Computed values

Task: estimate the r²SCAN+rVV10 result for SiH3Cl adsorbed on bare Ge(100), with buckled dimers (p(2×2)) (coverage 0.78 per nm², intact) (remark: at best metastable, as a reacted form is lower in r2SCAN+rVV10).
Answer: d_min(Cl_ads-Ge_surf) 2.84 Å, largest change in Si–Cl bond distance upon adsorption 0.037 Å and largest change in Si–H bond distance upon adsorption -0.003 Å

Q: What does r²SCAN+rVV10 give for atomic Cl adsorbed on Si0.5Ge0.5(100)-(2×1), with one H on each dimer atom (surface coverage 0.82 /nm²) (remark: one random arrangement of the alloy; a bond of the surface opens)?
A: The d_min(Cl_ads-Ge_surf) is 2.20 Å.